{"compound": "rhombohedral BiAlO3", "space_group": "#161", "method": "WC", "theoretical band gap [eV]": 2.9}
{"compound": "Pt2AuIn", "space_group": "#139", "method": "DFT-r2SCAN", "density of states within about 0.4 eV of the Fermi level [states/eV per atom]": 0.280}
{"compound": "CsRbCu2SSe", "space_group": "#8", "system": "superlattice with a 2 + 2 repeat", "method": "DFT-r2SCAN", "volume [Å³/atom]": 33}
{"compound": "Rh6FeIr", "space_group": "#164", "system": "superlattice with a 2 + 2 repeat", "method": "DFT-PBEsol", "formation energy [eV/atom]": 0.0}
{"compound": "Li2MnBr2Cl2", "space_group": "#65", "system": "superlattice with a 1 + 1 repeat", "method": "WC", "net magnetic moment [μB/atom]": 0.7}
{"compound": "Au2Zn3Cu3", "space_group": "#47", "system": "superlattice with a 1 + 1 repeat", "method": "DFT-PBEsol", "volume [Å³/atom]": 14}
{"compound": "scheelite-type barium molybdate", "method": "DFT-PBEsol", "remark": "doubtful", "mean electron effective mass [m_e]": 2.34}
{"compound": "PbSnSe2", "system": "two-dimensional structure, bilayer, 180° twist, Pb on top of Sn", "method": "DFT-HSE06", "density of states within about 0.2 eV of the Fermi level [states/eV per atom]": 0.249}